AM05 run on Sc2InGaN4 (space group Pmm2), +1% biaxial strain in the (001) plane finished: computed band gap = 1.51 eV
HSE06@PBE run on W2MoO9 (space group Cmmm), +1.5% biaxial strain in the (001) plane finished: computed band gap = 1.81 eV